Calculated properties

crystal  case  method  remark  ΔEB(O 1s, initial state) with respect to the pristine-film O average [eV]  initial-state O 1s core-level binding energy shift relative to the same atom in the defect-free structure [eV]
a-In–Ga–Zn–O with cation ratio In:Ga:Zn = 2:1:1  O atom (bonded to 1 In and 2 Ga; 2.69 Å from the defect) at an O vacancy holding two H (charge +2; as one H on metal and a hydroxyl; the missing O was bonded to 3 In; nearest metals In at 1.9 Å, In at 2.1 Å, In at 2.3 Å, In at 3.1 Å and Ga at 3.3 Å)  r2SCAN  not checked against measurements; a learned potential made the glass; without the cell's charged background, about 0.2 eV higher per unit of positive charge; with the core hole its sign may differ  0.21  0.21
a-In–Ga–Zn–O with cation ratio In:Ga:Zn = 10:1:1  O atom (bonded to 4 In; 2.99 Å from the defect) at an O vacancy (charge +2; the missing O was bonded to 3 In and 1 Zn; nearest metals In at 2.5 Å, In at 2.5 Å, In at 2.6 Å, Zn at 2.7 Å and In at 3.3 Å)  r2SCAN  not checked against measurements; a learned potential made the glass; without the cell's charged background, about 0.2 eV higher per unit of positive charge; with the core hole its sign may differ  0.12  -0.10
a-InGaZnO₄ (cooling rate 270 K/ps)  O atom (neighbours Zn at 1.90 Å (which has 4 O), Zn at 1.95 Å (4 O), In at 2.09 Å (5 O), Zn at 2.09 Å (5 O); 3.29 Å from the defect) at an O vacancy (charge 0; the missing O was bonded to 1 In, 1 Ga and 1 Zn; nearest metals Ga at 1.6 Å, In at 2.4 Å, Zn at 2.5 Å, Zn at 2.8 Å and In at 3.0 Å)  r2SCAN  not checked against measurements; a learned potential made the glass; it may ionize in a larger cell; with the core hole its sign may differ  -0.31  0.18
a-In–Ga–Zn–O with cation ratio In:Ga:Zn = 3:1:1  O atom (bonded to 2 In, 1 Ga and 1 Zn; 3.28 Å from the defect) at interstitial H (charge -1; as H on metal; nearest metals Zn at 1.7 Å, In at 1.9 Å, In at 3.0 Å, In at 3.3 Å and Ga at 3.4 Å)  r2SCAN  not checked against measurements; a learned potential made the glass; usually not the lowest form at this charge; without the cell's charged background, about 0.2 eV higher per unit of positive charge; with the core hole its sign may differ  0.47  0.00
a-In–Ga–Zn–O with cation ratio In:Ga:Zn = 2:2:1  O atom (bonded to 2 Ga and 1 Zn; 2.73 Å from the defect) at interstitial H (charge +1; as a hydroxyl; nearest metals In at 2.6 Å, Ga at 2.6 Å, In at 2.7 Å, Ga at 2.7 Å and Ga at 3.0 Å)  r2SCAN  not checked against measurements; a learned potential made the glass; without the cell's charged background, about 0.2 eV higher per unit of positive charge; with the core hole its sign may differ  0.38  0.10
amorphous In-Ga-Zn oxide (In:Ga:Zn = 1:3:2)  O atom (bonded to 1 Ga and 2 Zn; 3.22 Å from the defect) at an O vacancy holding two H (charge 0; as two H on metals; the missing O was bonded to 1 Ga and 3 Zn; nearest metals Ga at 1.8 Å, Zn at 2.0 Å, Zn at 2.2 Å, Zn at 2.2 Å and Ga at 3.0 Å)  r2SCAN  not checked against measurements; a learned potential made the glass; with the core hole its sign may differ  -0.12  0.17
amorphous Ga₂O₃  O atom (bonded to 3 Ga; 3.08 Å from the defect) (the 3rd highest in shift of 3 such) at an O vacancy (charge 0; the missing O was bonded to 3 Ga; nearest metals Ga at 1.3 Å, Ga at 1.8 Å, Ga at 1.9 Å, Ga at 3.2 Å and Ga at 3.4 Å)  r2SCAN  not checked against measurements; a learned potential made the glass; includes a lasting rearrangement of the glass; with the core hole its sign may differ  -0.28  0.01
a-In–Ga–Zn–O with cation ratio In:Ga:Zn = 2:1:2  O atom (bonded to 2 In and 1 Ga; 3.06 Å from the defect) at an O vacancy holding two H (charge +2; as one H on metal and a hydroxyl; the missing O was bonded to 3 In and 1 Ga; nearest metals Ga at 1.8 Å, In at 2.3 Å, In at 2.5 Å, In at 2.5 Å and Ga at 3.6 Å)  r2SCAN  not checked against measurements; a learned potential made the glass; without the cell's charged background, about 0.2 eV higher per unit of positive charge; with the core hole its sign may differ  -0.21  0.30
Ga-Zn-O in the amorphous phase (Ga:Zn at. ratio 1:2)  O atom (bonded to 2 Ga and 1 Zn; 2.01 Å from the defect) at interstitial H (charge +1; as a hydroxyl; nearest metals Zn at 2.5 Å, Zn at 2.7 Å, Zn at 2.8 Å, Ga at 2.8 Å and Ga at 3.1 Å)  r2SCAN  not checked against measurements; a learned potential made the glass; includes a lasting rearrangement of the glass; without the cell's charged background, about 0.2 eV higher per unit of positive charge; with the core hole its sign may differ  0.18  0.34
In-Zn-O in the amorphous phase (In:Zn at. ratio 2:1)  O atom (bonded to 4 In; 3.53 Å from the defect) at interstitial H (charge +1; as a hydroxyl; nearest metals Zn at 2.3 Å, In at 2.6 Å, In at 2.7 Å, In at 2.8 Å and In at 2.8 Å)  r2SCAN  not checked against measurements; a learned potential made the glass; without the cell's charged background, about 0.2 eV higher per unit of positive charge; with the core hole its sign may differ  0.22  0.10
amorphous In-Ga-Zn oxide (In:Ga:Zn = 4:2:3)  O atom (bonded to 2 In and 2 Zn; 3.02 Å from the defect) at an O vacancy (charge 0; the missing O was bonded to 4 In; nearest metals In at 2.2 Å, In at 2.2 Å, In at 2.4 Å, In at 2.4 Å and In at 3.1 Å)  r2SCAN  not checked against measurements; a learned potential made the glass; with the core hole its sign may differ  -0.21  0.25
amorphous In-Zn oxide (In:Zn = 1:3)  O atom (bonded to 2 In and 2 Zn; 3.91 Å from the defect) at an O vacancy holding one H (charge +1; as H on metal; the missing O was bonded to 1 In and 3 Zn; nearest metals Zn at 2.0 Å, Zn at 2.0 Å, In at 2.4 Å, Zn at 2.4 Å and Zn at 3.2 Å)  r2SCAN  not checked against measurements; a learned potential made the glass; without the cell's charged background, about 0.2 eV higher per unit of positive charge; with the core hole its sign may differ  0.18  0.05
amorphous In-Ga-Zn oxide (In:Ga:Zn = 1:3:6)  O atom (bonded to 1 Ga and 2 Zn; 2.82 Å from the defect) at an O vacancy (charge +2; the missing O was bonded to 1 Ga and 3 Zn; nearest metals Zn at 2.1 Å, Zn at 2.4 Å, Ga at 2.5 Å, Ga at 2.9 Å and Zn at 3.2 Å)  r2SCAN  not checked against measurements; a learned potential made the glass; the structure isn't a minimum in HSE06; includes a lasting rearrangement of the glass; without the cell's charged background, about 0.2 eV higher per unit of positive charge; with the core hole its sign may differ  0.08  0.39
amorphous In-Ga-Zn oxide (In:Ga:Zn = 5:1:6)  O atom (bonded to 2 In and 2 Zn; 2.27 Å from the defect) at interstitial H (charge +1; as a hydroxyl; nearest metals Zn at 2.3 Å, Zn at 2.5 Å, In at 2.5 Å, In at 2.7 Å and In at 2.9 Å)  r2SCAN  not checked against measurements; a learned potential made the glass; without the cell's charged background, about 0.2 eV higher per unit of positive charge; with the core hole its sign may differ  0.18  0.11
In-Zn-O in the amorphous phase (In:Zn at. ratio 1:5)  O atom (bonded to 1 In and 3 Zn; 3.23 Å from the defect) at an O vacancy (charge +2; the missing O was bonded to 4 Zn; nearest metals Zn at 1.9 Å, Zn at 2.0 Å, Zn at 2.1 Å, Zn at 2.5 Å and Zn at 2.9 Å)  r2SCAN  not checked against measurements; a learned potential made the glass; without the cell's charged background, about 0.2 eV higher per unit of positive charge; with the core hole its sign may differ  0.04  -0.54
In-Ga-O in the amorphous phase (In:Ga at. ratio 1:2)  O atom (bonded to 2 In and 1 Ga; 2.37 Å from the defect) at interstitial H (charge -1; as a hydroxyl; nearest metals In at 2.6 Å, In at 2.7 Å, Ga at 2.9 Å, Ga at 3.0 Å and Ga at 3.2 Å)  r2SCAN  not checked against measurements; a learned potential made the glass; metals trap two of the electrons, and in HSE06 such forms are almost never as stable as charge +1; includes a lasting rearrangement of the glass; without the cell's charged background, about 0.2 eV higher per unit of positive charge; with the core hole its sign may differ  -0.45  -0.27
a-In–Ga–Zn–O with cation ratio In:Ga:Zn = 4:1:1  O atom (bonded to 4 In; 3.05 Å from the defect) at an O vacancy (charge +2; the missing O was bonded to 3 In and 1 Ga; nearest metals In at 2.2 Å, Ga at 2.2 Å, In at 2.4 Å, In at 2.7 Å and Zn at 3.0 Å)  r2SCAN  not checked against measurements; a learned potential made the glass; includes a lasting rearrangement of the glass; without the cell's charged background, about 0.2 eV higher per unit of positive charge; with the core hole its sign may differ  0.60  -0.02
amorphous In-Ga-Zn oxide (In:Ga:Zn = 5:1:3)  O atom (bonded to 4 In; 3.60 Å from the defect) at an O vacancy (charge +2; the missing O was bonded to 3 In; nearest metals In at 2.3 Å, In at 2.6 Å, In at 2.6 Å, Zn at 2.9 Å and In at 2.9 Å)  r2SCAN  not checked against measurements; a learned potential made the glass; without the cell's charged background, about 0.2 eV higher per unit of positive charge; with the core hole its sign may differ  0.17  0.11
In-Zn-O in the amorphous phase (In:Zn at. ratio 1:1)  O atom (of a hydroxyl; neighbours Zn at 2.13 Å (which has 4 O), In at 2.19 Å (6 O), In at 2.20 Å (6 O); H at 1.010 Å; 1.01 Å from the defect) at interstitial H (charge +1; as a hydroxyl; nearest metals Zn at 2.4 Å, Zn at 2.6 Å, In at 2.6 Å, In at 2.8 Å and In at 3.0 Å)  r2SCAN  not checked against measurements; a learned potential made the glass; without the cell's charged background, about 0.2 eV higher per unit of positive charge; with the core hole its sign may differ  0.73  0.81
Ga-Zn-O in the amorphous phase (Ga:Zn at. ratio 5:1)  O atom (bonded to 2 Ga and 1 Zn; 3.28 Å from the defect) at an O vacancy (charge +2; the missing O was bonded to 3 Ga; nearest metals Ga at 2.3 Å, Ga at 2.3 Å, Ga at 2.6 Å, Ga at 2.8 Å and Ga at 3.5 Å)  r2SCAN  not checked against measurements; a learned potential made the glass; without the cell's charged background, about 0.2 eV higher per unit of positive charge; with the core hole its sign may differ  -0.13  0.07
In-Ga-O in the amorphous phase (In:Ga at. ratio 1:1)  O atom (bonded to 3 In; 2.98 Å from the defect) at interstitial H (charge -1; as a hydroxyl; nearest metals Ga at 2.5 Å, In at 2.6 Å, In at 2.8 Å, In at 2.9 Å and In at 3.0 Å)  r2SCAN  not checked against measurements; a learned potential made the glass; metals trap two of the electrons, and in HSE06 such forms are almost never as stable as charge +1; includes a lasting rearrangement of the glass; without the cell's charged background, about 0.2 eV higher per unit of positive charge; with the core hole its sign may differ  -0.53  -0.16
Ga-Zn-O in the amorphous phase (Ga:Zn at. ratio 1:5)  O atom (bonded to 2 Ga and 2 Zn; 3.09 Å from the defect) at an O vacancy holding one H (charge +1; as H on metal; the missing O was bonded to 4 Zn; nearest metals Zn at 1.8 Å, Zn at 1.9 Å, Zn at 1.9 Å, Zn at 2.7 Å and Ga at 3.8 Å)  r2SCAN  not checked against measurements; a learned potential made the glass; without the cell's charged background, about 0.2 eV higher per unit of positive charge; with the core hole its sign may differ  0.88  0.17
a-In–Ga–Zn–O with cation ratio In:Ga:Zn = 1:2:1  O atom (bonded to 2 In, 1 Ga and 1 Zn; 3.97 Å from the defect) at interstitial H (charge -1; as a hydroxyl; nearest metals Ga at 2.5 Å, Ga at 2.6 Å, Ga at 2.6 Å, In at 2.7 Å and Ga at 3.4 Å)  r2SCAN  not checked against measurements; a learned potential made the glass; metals trap two of the electrons, and in HSE06 such forms are almost never as stable as charge +1; includes a lasting rearrangement of the glass; without the cell's charged background, about 0.2 eV higher per unit of positive charge; with the core hole its sign may differ  0.13  0.18